crystal  space group  functional  C_abs/V of a small sphere in water (400–700 nm) [μm²/μm³]  C_abs/V of a small sphere in water (700–1350 nm) [μm²/μm³]
SrSb  P-62m  r²SCAN+rVV10  9.1  0.49
PaCuGeO  P4/nmm  DFT-r2SCAN  24  3.8
LaCuGa2 intermetallic  Cmmm  DFT-r2SCAN  19  6.9
Ta3Si2 (tantalum silicide)  P4/mbm  DFT-r2SCAN  14  4.7
Mg2RhZn6 intermetallic  P4_2/mnm  DFT-r2SCAN  14  3.4
LiY3S4  Pm-3m  DFT-r2SCAN  24  26
YFeNi intermetallic  Imma  DFT-r2SCAN  15  4.4
LaPt2CuAl  I-4m2  DFT-r2SCAN  19  5.3